Computed values

- BaRh2P2 (space group I4/mmm), wavelength: 633, thickness: 10: r2SCAN+rVV10 minimum plasma frequency over polarization directions 3.79 eV, power reflection coefficient at 633 nm 41 %, plasmonic quality factor −ε$_{1}$/ε$_{2}$ at 633 nm 0.00, CIE L* 66, a* 3, b* color value (+ yellow, − blue) 2
- HfTiCCl2 (space group P3m1): r2SCAN+rVV10 minimum plasma frequency over polarization directions 0.19 eV, solar absorptance α$_{s}$ (flat surface) 54 %, plasmonic quality factor −ε$_{1}$/ε$_{2}$ at 633 nm 0.00, power reflection coefficient at 633 nm 34 %, 633 nm reflectivity contrast between light polarizations 5 points
- BiTh2N2 (space group I4/mmm), wavelength: 633, thickness: 10: GGA-PBEsol minimum plasma frequency over polarization directions 0.34 eV, width of the transparency window above the lowest plasmon 0.01 eV, power reflection coefficient at 633 nm 23 %, plasmonic quality factor −ε$_{1}$/ε$_{2}$ at 633 nm 0.00, CIE L* 62, a* -3
- SrAgBi$_{2}$O$_{6}$ (space group #65), wavelength: 633, thickness: 200: GGA-PBEsol minimum plasma frequency over polarization directions 1.93 eV, intermediate-to-maximum principal plasma frequency ratio 0.91, power reflection coefficient at 633 nm 19 %, plasmonic quality factor −ε$_{1}$/ε$_{2}$ at 633 nm 0.00, CIE L* 50, a* 2